DFT results

Task: estimate the GGA-PBEsol result for a neutral Ge-on-Sn antisite (site 2 of 3) in Sn5Ge7 [C2] (24-atom cell, Sn-rich) (remark: doubtful: the reference from which the result counts may be unsound).
Answer: defect formation energy -0.1 eV

Q: What does GGA-PBEsol give for VSi₃C₄ [P3m1, trigonal]?
A: The unit-cell parameter a is 3.093 angstrom and the lattice constant c is 10.28 angstrom.

Task: estimate the r²SCAN result for the (110) surface of half-Heusler LuNiSb [F-43m] (4.4 Å film) (remark: doubtful: it includes the strain energy of another functional's geometry).
Answer: specific surface energy 1.4 J/m2

Q: What does r2SCAN+D3(BJ)-ATM give for an ordered CuIn₀.₅Al₀.₅O₂(101̄0) slab [P3̄m1, trigonal] (5.3 Å thick)?
A: The E_vac − E_VBM is 4.9 eV.

Q: What does HSE give for Sb substituting for Cd in CdZnS2 [Cmc21] (under -2% of biaxial strain in the (10-10) plane (on the ordered crystal's own axes), 12.5% Sb)?
A: The calculated max. energy gap near EF is 1.334 eV, the calculated gap between the highest occupied and lowest unoccupied levels is 0.000 eV, the net spin magnetization integrated over the cell is 0.997 Bohr magnetons and the maximum site-projected spin moment is 0.281 Bohr magnetons.

Task: estimate the PBE+D3(BJ) result for a vanadium dopant on a Sn site in HfSnSe₄ [P3̄m1, trigonal] (on 1 of 4 sublattice sites).
Answer: unit-cell parameter a 3.746 angstrom, lattice constant c 11.96 angstrom, average distance from the impurity site to the 6 nearest atoms 2.536 angstrom and volume change per atom -3.121 %

Q: What does BLYP give for a neutral Hf monovacancy (VHf) (6-fold site) in ordered Zr₁.₅Hf₁.₅N₄ [Imm2, orthorhombic] (28-atom supercell) (remark: doubtful)?
A: The net spin magnetization integrated over the cell is 1.934 Bohr magnetons.

Q: What does MACE-MPA-0 (machine-learned potential) give for the (11-20) surface of InGaAl2N4 [P3m1] (6.5 Å film)?
A: The specific surface energy is 1.5 J/m2.

Q: What does r²SCAN give for a Ga dopant on a Ge site (GaGe) in chalcopyrite CdGeAs₂ (on 1 of 8 sublattice sites)?
A: The substitution energy is -0.1 eV.

Q: What does GGA-PBEsol give for a Co₂PtAl(110) slab [Pmmm, orthorhombic] (4.3 Å thick)?
A: The net spin moment is 0.8 Bohr magnetons per atom.

Task: estimate the GGA-PBEsol result for La2CuO4 [Fmmm].
Answer: D(E) averaged from about 0.4 eV below to about 0.4 eV above EF 0.173 states/eV per atom

Task: estimate the GGA-PBE result for an ordered Hg₀.₅Mg₀.₅S(110) slab [P4/mmm, tetragonal] (10.7 Å thick).
Answer: work function φ 4.9 eV

Q: What does optB88-vdW give for a Ge dopant on a Si site (GeSi) in LuRu₂Si₂ [I4/mmm, tetragonal] (on 1 of 10 sublattice sites)?
A: The D(E) averaged from about 0.4 eV below to about 0.4 eV above EF is 0.483 states/eV per atom.

Q: What does GGA-PBE give for the (11-20) surface of CoCuAl [P3m1] (4.0 Å film)?
A: The specific surface energy is 1.5 J/m2.

Q: What does GGA-PBEsol give for a N dopant on a B site (NB) (next to 4 Hf and 2 Ta) in HfTaB₂ [P4/mmm, tetragonal] (on 1 of 16 sublattice sites)?
A: The D(E) averaged from about 0.4 eV below to about 0.4 eV above EF is 0.305 states/eV per atom.

Task: estimate the AM05 result for an ultrathin sheet of CdTiBr₅Cl (remark: doubtful: the cell and its end members may not have kept one structure).
Answer: ΔE_mix vs. isostructural 2D CdTiCl₆ and 2D CdTiBr₆ -1.327 meV per atom

Task: estimate the HSE06@PBE result for a C(111) slab [Fd3̄m, cubic] (H-terminated 14.4 Å slab).
Answer: E_vac − E_VBM 4.0 eV

Task: estimate the GGA-PBEsol result for a Rh dopant on a Fe site (RhFe) in löllingite (FeAs₂) (on 1 of 8 sublattice sites).
Answer: substitution energy -0.3 eV

Task: estimate the PET-MAD-S 1.6 (machine-learned potential) result for Al substituting for Si (4-fold site) in Si2CGe [P3m1] (1 in 18).
Answer: substitution energy -0.1 eV

Q: What does DFT-LDA give for Ge substituting for Sn (site 2 of 5) in NaSn2 [C2/m] (1 in 16) (remark: doubtful: it includes the strain energy of another functional's geometry)?
A: The substitution energy is 0.2 eV.

Q: What does GGA-PBEsol give for ScTiN₂ [Pmmn, orthorhombic]?
A: The D(E) averaged from about 0.2 eV below to about 0.2 eV above EF is 0.305 states/eV per atom.

Task: estimate the DFT-LDA result for an ultrathin sheet of orthorhombic AgF₂ (2L).
Answer: cleavage energy Ecl 0.7 J/m2

Q: What does r²SCAN give for zinc blende Si₀.₅Ge₀.₅?
A: The cell volume per atom is 21 A^3/atom.

Task: estimate the GGA-PBEsol result for a Bi dopant on a Nb site (BiNb) in HfNbCN [R3m, rhombohedral] (on 1 of 7 sublattice sites) (remark: doubtful: it includes the strain energy of another functional's geometry).
Answer: substitution energy 6.6 eV